DFT results

| crystal | symmetry | system | functional | result |
|---|---|---|---|---|
| NbRh5In4 | P4/mmm | (101) surface, 11.9 Å film | vdW-DF3-opt2 | work function φ 4.27 eV |
| Ga₃La₂SnZn₄ | P4̄m2 | - | LDA | density of states within about 0.4 eV of the Fermi energy 0.269 states/eV per atom |
| ScNiSn | F-43m | (110) surface, 4.3 Å film | LDA | calculated energy band gap 0.00 eV |
| (001) AlY₂ surface | Pnma | 18.7 Å film | mBEEF | density of states within about 0.2 eV of the Fermi energy 0.890 states/eV per atom |